Computed values

Within MACE-MPA-0 (machine-learned potential), MgZr4N5 in I4/m is found to have a bulk elastic modulus of 215 GPa.
A (110)-oriented surface of AuCa5Pd4 in P4/mmm (slab thickness = 9.9 Å) was studied in HISS, where its mean density of states in a window of roughly ±0.2 eV centred on EF equals 0.315 states/eV per atom.
Within HISS, a (001)-oriented surface of CuNaTe3Zr in Pnma (slab thickness = 16.3 Å) is found to have a calculated bandgap energy of 1.1 eV.
B6ScV2 in P6/mmm was studied in DFT-LDA, where its mean density of states in a window of roughly ±0.4 eV centred on EF equals 0.328 states/eV per atom.
A (010)-oriented surface of Ca4O5Sr in C2/m (slab thickness = 3.4 Å) was studied in GGA-PBEsol, where its calculated Eg^dir equals 2.336 eV.
A neutral Mg vacancy in Sr3MgAl8 in R3m (48-atom cell) was studied in TM, where its mean density of states in a window of roughly ±0.4 eV centred on EF equals 0.534 states/eV per atom.
Within GGA-PBEsol, the (101) surface of FeNi2 in I41/amd (10.3 Å film) is found to have a mean density of states in a window of roughly ±0.2 eV centred on EF of 0.901 states/eV per atom, a spin polarization around the Fermi energy of -67.90 % and a max. atomic spin moment ms of 3.086 Bohr magnetons.
Within HSE06 hybrid DFT, a (001)-oriented surface of La2N4W in Fddd (slab thickness = 16.4 Å) is found to have a calculated bandgap energy of 2.1 eV.
Within GGA-PBEsol, a (110) slab of Co2Ni2Pt (thickness ≈ 7 Å, indices referred to the ordered cell, Pd substituted for the outermost Pt) is found to have a net spin moment of 1.0 μB/atom.
A neutral Te_Si center in Cu2Se2SiTe2Zn in Fmm2 (32-atom simulation cell, with respect to the elemental phases) was studied in HSE06 hybrid DFT (remark: doubtful: it includes the strain energy of another functional's geometry), where its formation energy E_f equals 2.5 eV.
Within HSE06 hybrid DFT, an Au_Al center in AlCo2Si2 in P-3m1 (sublattice concentration 1/6) is found to have a mean density of states in a window of roughly ±0.4 eV centred on EF of 0.242 states/eV per atom.
A (10-11)-oriented surface of AlB2-type vanadium diboride in P6/mmm (slab thickness = 7.8 Å) was studied in r²SCAN+D3(BJ)-ATM, where its mean density of states in a window of roughly ±0.2 eV centred on EF equals 0.331 states/eV per atom.